First-principles data

With r²SCAN+rVV10//rev-vdW-DF2, we obtain for the reaction Ru(EtCp)(dmpd)* → Ru(EtCp)* + dmpd* on Ru(0001) precovered with 1.3 (EtCp) per nm² (1.59 nm² cell, dmpd: 2,4-dimethylpentadienyl) (remark: the same calculation in rev-vdW-DF2 missed its lab check on clean surfaces' barriers; only an estimate, as no saddle converged; the clean surface's value is doubtful; it binds differently on the clean surface) a ΔETS relative to the clean surface (gas-phase reference for both) of 1.89 eV.
Calculations on the reaction Mo(PhEt)2* + O* → Mo(cyclo[C(CHCH3)CHCHCHCHCH])(PhEt)* + OH* on Mo(110) precovered with 4.6 O per nm² (1.75 nm² cell, PhEt: ethylbenzene) with optB88-vdW//rev-vdW-DF2 (remark: the same calculation in rev-vdW-DF2 missed its lab check on clean surfaces' barriers; the clean surface's cell may differ in width) yield a ΔETS relative to the clean surface (gas-phase reference for both) of 0.74 eV.
Calculations on the reaction Ir(EtCp)(cod)* → Ir(cyclo[C(CHCH3)CHCHCHCH])(cod)* + H* on Ir(111) precovered with 0.6 (EtCp) per nm² (1.61 nm² cell, cod: 1,5-cyclooctadiene) with optB88-vdW//rev-vdW-DF2 (remark: the same calculation in rev-vdW-DF2 missed its lab check on clean surfaces' barriers; it binds differently on the clean surface) yield a ΔETS relative to the clean surface (gas-phase reference for both) of 0.25 eV.
Calculations on the reaction RhCp(CO)2* + O* → RhCp(CO)* + CO2* on Rh(111) precovered with 5.1 O per nm² (slab area 1.57 × 10⁻¹⁴ cm² per cell) with optB88-vdW//rev-vdW-DF2 (remark: the same calculation in rev-vdW-DF2 missed its lab check on clean surfaces' barriers; the barrier may be too high, as the path starts above the reactants' lowest state; the clean surface's cell may differ in width) yield a ΔETS relative to the clean surface (gas-phase reference for both) of 1.00 eV.